First-principles data

tetragonal SnGe₂O₄ [P4₂/mbc] by r2SCAN meta-GGA -> electron Frohlich coupling 1.40, electron polaron binding 89 meV, electron polaron mass 0.55 m_e, hole Frohlich coupling 2.62, hole polaron binding 169 meV, mean longitudinal polar phonon 62 meV
Sr(OH)Cl [P63mc] by r2SCAN meta-GGA -> electron Frohlich coupling 2.77, electron polaron binding 111 meV, electron polaron mass 0.74 m_e, mean longitudinal polar phonon 38 meV
monoclinic SiSeS [C2/m] by r2SCAN+rVV10 and r2SCAN -> electron Frohlich coupling 0.637, electron polaron binding 39 meV, electron polaron mass 0.94 m_e, hole Frohlich coupling 0.784, hole polaron binding 48 meV, hole polaron mass 1.7 m_e
orthorhombic Bi₂OS₂ [Cmc2₁] by r2SCAN meta-GGA -> electron Frohlich coupling 1.15, electron polaron binding 40 meV, electron polaron mass 0.52 m_e, hole Frohlich coupling 1.36, hole polaron binding 48 meV, hole polaron mass 0.82 m_e